Calculated properties

EtOH adsorbed on hydroxylated wurtzite ZnO(10-10), with 3.0 terminal OH, 3.0 bridging OH and 3.0 H2O per nm², coverage 0.75 per nm², intact by RPBE-D3//r²SCAN+rVV10 (remark: not checked against measurements) => adsorption energy (negative if bound) -0.68 eV
SiCl3N(CH3)2 adsorbate on Ni-terminated δ-Ni2Si(100) (lattice axes b < a < c) by r²SCAN+rVV10//rev-vdW-DF2 (remark: the same calculation in rev-vdW-DF2 missed its lab check) => adsorption energy E_ads (negative = bound) -1.70 eV, formation energy relative to CH4(g), NH3(g), SiH4(g), HCl(g) and H2(g) -2.71 eV
SiMe4 adsorbed on bare α-Al2O3(0001), coverage 0.73 per nm², intact by HSE06-D3//r²SCAN+rVV10 (remark: not checked against measurements) => adsorption energy (negative if bound) -0.93 eV
AlCl3 adsorbed on bare Ni(111), coverage 1.20 per nm², intact by rev-vdW-DF2 (remark: the same calculation in r2SCAN+rVV10 missed its lab check; counts from the monomer, though the vapour can be largely dimers; at best metastable, as a reacted form is lower in r2SCAN+rVV10) => adsorption energy (negative if bound) -1.83 eV
Hf(OiPr)4 adsorbed on Ru(0001), with a full layer of H in fcc hollows, coverage 0.63 per nm², intact by r²SCAN+rVV10 (remark: not checked against measurements; counts from the monomer, though the vapour can be largely dimers) => adsorption energy (negative if bound) -1.26 eV
O2 on the bare MgO(100) surface, coverage 0.71 per nm², intact by r²SCAN+rVV10 (remark: not checked against measurements) => adsorption energy (negative if bound) -0.16 eV
CO2/Rh(111) adsorption system by optB88-vdW//rev-vdW-DF2 (remark: the same calculation in rev-vdW-DF2 missed its lab check) => adsorption energy E_ads (negative = bound) -0.23 eV, formation energy referenced to gas-phase H2O, CH4 and H2 1.64 eV
Hf(NEt2)4 adsorbed on Si0.5Ge0.5(100)-(2×1), with one H on each dimer atom, coverage 0.41 per nm², intact by ωB97M-V//r²SCAN+rVV10 (remark: not checked against measurements; one random arrangement of the alloy) => adsorption energy (negative if bound) -0.98 eV
AlCl3 adsorbed on 4H-SiC(0001) with monolayer OH termination of the top Si atoms, coverage 1.02 per nm², intact by RPBE-D3//r²SCAN+rVV10 (remark: not checked against measurements; an idealized termination; counts from the monomer, though the vapour can be largely dimers) => adsorption energy (negative if bound) -1.25 eV
SiH2(NMe2)2 adsorbed on Si(100)-(2×1), with one H on each dimer atom, coverage 0.85 per nm², intact by HSE06-D3//r²SCAN+rVV10 (remark: not checked against measurements) => adsorption energy (negative if bound) -0.64 eV
CH4 on the Si-terminated (021) facet of TiSi2 in the C49 structure (axis convention a < c < b) by rev-vdW-DF2 (remark: this method missed its lab check) => adsorption energy E_ads (negative = bound) -0.13 eV
CH3OH(ads) on NiSi2(111) with Si termination by RPBE//rev-vdW-DF2 (remark: the same calculation in rev-vdW-DF2 missed its lab check) => adsorption energy E_ads (negative = bound) 0.02 eV, formation energy referenced to gas-phase CH4, H2O and H2 1.31 eV